* atomic N adsorbed on bare TiN(111), ending in Ti, coverage 1.08 per nm²: r2SCAN+rVV10 (remark: this method missed its lab check; the slab's magnetism is unchecked; the slab's magnetism is probably much exaggerated) adsorbate binding energy Eb (more negative = stronger binding) -7.66 eV, binding energy relative to ½ N2 (negative = more stable than ½ N2) -2.87 eV
* Al-terminated CsCl-type RuAl(100) with one adsorbed O atom per cell, 142 Å² surface cell: r²SCAN average Al–O bond length between deposited atoms and the substrate 1.77 angstrom
* Au2Be (I4/mmm), relaxed using the r2SCAN functional: r2SCAN + spin-orbit coupling G/A (ballistic) across (001) 0.792 ×10¹⁵ S/m², G/A (ballistic) across (100) 0.834 ×10¹⁵ S/m², G/A (ballistic) across (110) 0.808 ×10¹⁵ S/m², G/A (ballistic) across (101) 0.823 ×10¹⁵ S/m², G/A (ballistic) across (111) 0.823 ×10¹⁵ S/m²
* monoclinic HfO2(001) on amorphous SiO2, Hf atom (bonded to 7 O at 2.04 to 2.25 Å; 6.2 Å into the monoclinic HfO2 from the interface) in a stack: HSE (remark: one small model of the interface) ground-state Hf partial charge from intrinsic atomic orbitals 1.55 e
* germanium, Ti(Ge), total magnetization (μB): 1 for q = -1, 2 for q = -2, metastable minimum for q = -1: DD-r2SCAN (remark: it has rearranged away from the named sites; a lower state was found; one charge would lose its carrier to a band; this level is far from its measurements; from an extrapolated curve; such barriers missed their lab check, and real ones can be far lower) classical thermal barrier for electron capture from the 1D configuration-coordinate model, starting charge state -1 0.12 eV
* aqueous cleavage of the Si-N bond of SiF3-NHSiH3 (a cluster model of silicon nitride) by water (helped by acetic acid), 3 additional explicit water molecules, 1 M etchant, associative pathway, not the lowest path found: ωB97M-V/SMD//B3LYP-D4 (remark: this method missed its lab check; rough, as a constrained structure stands in for a saddle; ωB97M-V's Si-N barriers are far below those from measured etch rates) ΔG‡ at 25 °C (maximum rise in G from the reactants or any prior minimum) 24.9 kJ mol⁻¹
* melt-quenched amorphous InGaZnO4 (quench rate 270 K/ps), In atom (bonded to 6 O; 3.64 Å from the defect) at an O vacancy (charge +2; the missing O was bonded to 1 In and 2 Ga; nearest metals Ga at 2.1 Å, In at 2.2 Å, Ga at 2.4 Å, Zn at 3.0 Å and Ga at 3.0 Å): LAK on r2SCAN geometries (remark: such values missed their lab check, which had only other elements; a learned potential made the glass; includes a lasting rearrangement of the glass) ¹¹⁵In NQCC (C_Q) 188 MHz
* hafnium carbide (Fm-3m), Cu diffusion by exchange with a vacancy, substitutional on the Hf site, paired with V_Hf: PBEsol on r2SCAN geometries (remark: not checked against measurements) Eb(solute–vacancy), with Eb > 0 for attraction 3.49 eV